Computed values

r²SCAN+rVV10 gives Cs4Au6S5 (P31m, No. 157) (calculated at 300 K) a lattice thermal conductivity (a) of 0.54 W/(m K), a lattice thermal conductivity (b) of 0.54 W/(m K) and a lattice thermal conductivity (c) of 0.40 W/(m K).

r²SCAN+U gives CaFeO2Cl (C2/m, No. 12) (calculated at 600 K) a lattice thermal conductivity (a) of 2.9 W/(m K), a lattice thermal conductivity (b) of 3.5 W/(m K) and a lattice thermal conductivity (c) of 1.4 W/(m K).

r²SCAN+rVV10 gives Sr4OI6 (P63mc, No. 186) (calculated at 300 K) a lattice thermal conductivity (a) of 0.56 W/(m K), a lattice thermal conductivity (b) of 0.56 W/(m K) and a lattice thermal conductivity (c) of 0.68 W/(m K).

r²SCAN+rVV10 gives C2H6N4O4PRb (Fdd2, No. 43) (calculated at 300 K) a lattice thermal conductivity (a) of 1.2 W/(m K), a lattice thermal conductivity (b) of 1.1 W/(m K) and a lattice thermal conductivity (c) of 0.89 W/(m K).

r²SCAN+U predicts that monoclinic BiCrO3 (calculated at 300 K) has a lattice thermal conductivity of 3.6 W/(m K), an isotopically pure lattice thermal conductivity of 3.6 W/(m K), a lattice thermal conductivity in 100 nm grains of 2.5 W/(m K), a lattice thermal diffusivity of 1.3 mm²/s, an isochoric heat capacity of 2.76 MJ/(m³ K) and a heat capacity weighted anharmonic linewidth percent of frequency of 2.6.

r2SCAN meta-GGA predicts that CaY2Ge4O12 (Cmme, No. 67) (calculated at 600 K) has a lattice thermal conductivity (a) of 2.0 W/(m K), a lattice thermal conductivity (b) of 1.8 W/(m K) and a lattice thermal conductivity (c) of 2.1 W/(m K).

r²SCAN+rVV10 gives CuPt3O8 (R-3m) (at 300 K) (remark: metallic, and in good metals electrons carry most of the heat; the lattice part leaves out scattering by electrons, so may be too high) a lattice thermal conductivity of 42 W/(m K), an isotopically pure lattice thermal conductivity of 42 W/(m K), a lattice thermal conductivity in 100 nm grains of 19 W/(m K), a lattice thermal diffusivity of 16 mm²/s, an isochoric heat capacity of 2.60 MJ/(m³ K) and a heat capacity weighted anharmonic linewidth percent of frequency of 0.60.

r2SCAN meta-GGA predicts that LuTiO3Cl (C2/m) (at 300 K) has a lattice thermal conductivity of 3.8 W/(m K), an isotopically pure lattice thermal conductivity of 3.8 W/(m K), a lattice thermal conductivity in 100 nm grains of 2.8 W/(m K), a lattice thermal diffusivity of 1.7 mm²/s, an isochoric heat capacity of 2.28 MJ/(m³ K) and a heat capacity weighted anharmonic linewidth percent of frequency of 2.7.

r2SCAN meta-GGA predicts that Ca3CuIrO6 (C2/c) (at 300 K) has a lattice thermal conductivity of 3.1 W/(m K), an isotopically pure lattice thermal conductivity of 3.1 W/(m K), a lattice thermal conductivity in 100 nm grains of 2.5 W/(m K), a lattice thermal diffusivity of 1.1 mm²/s, an isochoric heat capacity of 2.75 MJ/(m³ K) and a heat capacity weighted anharmonic linewidth percent of frequency of 2.9.

r²SCAN+rVV10 predicts that BeBr2 (Ibam) (at 300 K) has a lattice thermal conductivity of 2.7 W/(m K), an isotopically pure lattice thermal conductivity of 2.7 W/(m K), a lattice thermal conductivity in 100 nm grains of 2.3 W/(m K), a lattice thermal diffusivity of 2.0 mm²/s, an isochoric heat capacity of 1.37 MJ/(m³ K) and a heat capacity weighted anharmonic linewidth percent of frequency of 2.7.

r²SCAN+rVV10 predicts that ordered In0.25Al0.75Te (P63mc, No. 186) (calculated at 300 K) has a lattice thermal conductivity (a) of 14 W/(m K), a lattice thermal conductivity (b) of 14 W/(m K) and a lattice thermal conductivity (c) of 0.49 W/(m K).

r2SCAN meta-GGA gives MgCdGe2P4 (I-4, No. 82) (calculated at 600 K) a lattice thermal conductivity of 6.1 W/(m K), an isotopically pure lattice thermal conductivity of 6.2 W/(m K), a lattice thermal conductivity in 100 nm grains of 3.0 W/(m K), a lattice thermal diffusivity of 3.4 mm²/s, an isochoric heat capacity of 1.80 MJ/(m³ K) and a heat capacity weighted anharmonic linewidth percent of frequency of 1.7.

r2SCAN meta-GGA predicts that Ba3HfSn2O9 (P-3m1, No. 164) (calculated at 300 K) has a lattice thermal conductivity of 7.2 W/(m K), an isotopically pure lattice thermal conductivity of 7.3 W/(m K), a lattice thermal conductivity in 100 nm grains of 4.9 W/(m K), a lattice thermal diffusivity of 3.0 mm²/s, an isochoric heat capacity of 2.40 MJ/(m³ K) and a heat capacity weighted anharmonic linewidth percent of frequency of 1.9.

r2SCAN meta-GGA gives Li2Ga2GeS6 (Fdd2) (at 300 K) a lattice thermal conductivity (a) of 1.5 W/(m K), a lattice thermal conductivity (b) of 1.2 W/(m K) and a lattice thermal conductivity (c) of 1.0 W/(m K).

r²SCAN+U gives La3MoO7 (P212121, No. 19) (calculated at 300 K) a lattice thermal conductivity of 1.9 W/(m K), an isotopically pure lattice thermal conductivity of 1.9 W/(m K), a lattice thermal conductivity in 100 nm grains of 1.6 W/(m K), a lattice thermal diffusivity of 0.85 mm²/s, an isochoric heat capacity of 2.28 MJ/(m³ K) and a heat capacity weighted anharmonic linewidth percent of frequency of 3.9.

r²SCAN+rVV10 gives BaCu2SnSeS3 (P1, No. 1) (calculated at 300 K) a lattice thermal conductivity of 1.2 W/(m K), an isotopically pure lattice thermal conductivity of 1.2 W/(m K), a lattice thermal conductivity in 100 nm grains of 0.90 W/(m K), a lattice thermal diffusivity of 0.74 mm²/s, an isochoric heat capacity of 1.60 MJ/(m³ K) and a heat capacity weighted anharmonic linewidth percent of frequency of 3.2.